Calculated properties

According to optB88-vdW, ordered Ta0.5Nb0.5N in Imm2, #44 has a volume of 11.0 A^3/atom.

At the PET-OMat-S (machine-learned potential) level, Ir7Ni in C2/m, #12 shows a volume of 14.1 A^3/atom.